TiMoNi$_4$ (1 1 0) (space group No. 12) (film 7.5 angstroms in thickness) was studied in PBEsol, where its surface energy equals 2.93 J/m2.
Within PBEsol, ReRu$_3$ (0001) (space group No. 194) (film 8.6 angstroms in thickness) is found to have a surface energy of 3.15 J/m2.
Within PBEsol, the (010) surface of HfTiO4 (space group P21/m) (3.6 Å film) (remark: doubtful: it includes the strain energy of another functional's geometry) is found to have a surface energy of 0.58 J/m2.
Within MACE-MPA-0 (machine-learned potential), NiFe (1 0 0) (space group No. 12) (film 12.2 angstroms in thickness) is found to have a surface energy of 2.15 J/m2.